DFT results

| compound | system | functional | heat of solution of Lu on Ta's site [eV] | heat of solution of Lu on Ta's site at saturation [eV] | change of volume by one atom of Lu on Ta's site [Å³] |
|---|---|---|---|---|---|
| bcc elemental tantalum | Lu at infinite dilution | r²SCAN | 1.50 | 1.50 | 6.6 |